Calculated properties

At the rev-vdW-DF2//r2SCAN+rVV10 level, the removal of one surface atom as H2O(g) on amorphous InGaZnO4 with 12.0 HBr nm⁻² adsorbed on the clean surface (1.16 nm^2 surface supercell) (remark: not checked against measurements; a rebuilt layer, which a real surface needn't reach; an upper bound; one patch of a glass that a learned potential made) shows a removal energy (at the easiest site found, with any ligands taken from the surface) of 0.70 eV.

According to rev-vdW-DF2//r2SCAN+rVV10, the removal of one surface atom as SiBr(g) on initially bare Si0.5Ge0.5(100), with buckled dimers (p(2×2)), after adsorbing 4.9 Br per nm² (1.23 nm^2 surface supercell) (remark: not checked against measurements; an upper bound; one random arrangement of the alloy) has a removal energy (at the easiest site found, with any ligands taken from the surface) of 4.29 eV.

At the r2SCAN+rVV10 level, the removal of one surface atom as AlF(g) on initially bare Al(111), after adsorbing 7.3 F per nm² (0.83 nm² cell) (remark: not checked against measurements; a rebuilt layer, which a real surface needn't reach; an upper bound) shows a removal energy (at the easiest site found, with any ligands taken from the surface) of 2.72 eV.

According to r2SCAN+rVV10, the removal of one surface atom as HfCl4(g) on hydroxylated m-HfO2(-111) (2.3 nm⁻² terminal OH, 2.3 nm⁻² bridging OH) with 6.1 nm⁻² adsorbed HCl (1.31 nm^2 surface supercell) (remark: not checked against measurements; an upper bound) has a removal energy (at the easiest site found, with any ligands taken from the surface) of 5.93 eV.

At the HSE06//r2SCAN+rVV10 level, the removal of one surface atom as SiCl2(g) on initially clean Si(100)-p(2×2) with buckled dimers after adsorption of 1.7 HCl molecules per nm² (1.18 nm^2 surface supercell) (remark: not checked against measurements; an upper bound) shows a removal energy (at the easiest site found, with any ligands taken from the surface) of 5.26 eV.

At the rev-vdW-DF2//r2SCAN+rVV10 level, the removal of one surface atom as H2O(g) on rearranged amorphous SiO2 with free OH groups after adsorption of 0.7 HCl/nm² (1.45 nm^2 surface supercell) (remark: not checked against measurements; a rebuilt layer, which a real surface needn't reach; an upper bound; one patch of a glass that a learned potential made) shows a removal energy (at the easiest site found, with any ligands taken from the surface) of 4.33 eV.

At the RPBE//r2SCAN+rVV10 level, the removal of one surface atom as AlF3(g) on (0001)-oriented AlN with NH2 (θ = 0.75) and NH3 (θ = 0.25) preadsorbed on separate top Al atoms, plus HF adsorbed at an areal density of 6.0 × 10¹⁴ cm⁻² (1.00 nm^2 surface supercell) (remark: not checked against measurements; an upper bound; the polar slab has an unscreened field) shows a removal energy (at the easiest site found, with any ligands taken from the surface) of 6.58 eV.

At the RPBE//r2SCAN+rVV10 level, the removal of one surface atom as Cu(g) on N/Cu(111) with 18.2 N atoms nm⁻² adsorbed on the originally clean surface (0.66 nm^2 surface supercell) (remark: not checked against measurements; a rebuilt layer, which a real surface needn't reach; an upper bound) shows a removal energy (at the easiest site found, with any ligands taken from the surface) of 2.60 eV.

According to rev-vdW-DF2//r2SCAN+rVV10, the removal of one surface atom as Pt(g) on O/Pt(111) with 5.0 O atoms nm⁻² adsorbed on the originally clean surface (0.80 nm^2 surface supercell) (remark: not checked against measurements; an upper bound) has a removal energy (at the easiest site found, with any ligands taken from the surface) of 6.32 eV.

According to r2SCAN+rVV10, the removal of one surface atom as RuO4(g) on O/Ru(10-10) with 6.5 O atoms nm⁻² adsorbed on the originally clean surface (0.92 nm^2 surface supercell) (remark: not checked against measurements; an upper bound; r2SCAN+rVV10's magnetism here may be an artefact) has a removal energy (at the easiest site found, with any ligands taken from the surface) of 9.74 eV.

At the RPBE//r2SCAN+rVV10 level, the removal of one surface atom as AlF3(g) on (0001) surface of α-Al2O3 with 5.1 HF per nm² adsorbed on the clean surface (1.37 nm^2 surface supercell) (remark: not checked against measurements; a rebuilt layer, which a real surface needn't reach; an upper bound) shows a removal energy (at the easiest site found, with any ligands taken from the surface) of 4.06 eV.

According to HSE06//r2SCAN+rVV10, the removal of one surface atom as ZnF2(g) on initially clean wurtzite ZnO (10-10) with 1.5 O per nm² replaced by F at 2 F per O (1.34 nm^2 surface supercell) (remark: not checked against measurements; an upper bound) has a removal energy (at the easiest site found, with any ligands taken from the surface) of 2.99 eV.